We ran r2SCAN+rVV10 on rev-vdW-DF2 geometries on an ordered monolayer of the phosphonic acid C10H6F17O3P (R-PO(OH)2 → RPO3H* + ½ H2, R = 1H,1H,2H,2H-perfluorodecyl) on pristine (100) facet of Cu (packing density 3.16 molecules/nm², 1 per supercell) (remark: not checked against measurements) and found that its grafting energy per molecule from the vapour onto the ungrafted surface (favourable when negative) is -2.62 eV and its bare-substrate work function is 4.66 eV.